DFT results

PBEsol run on Ti3Ir2NiInAl2 (Amm2, no. 38) finished: frequency of the lowest Γ-point optical mode (negative values denote imaginary frequencies) = 92.97 1/cm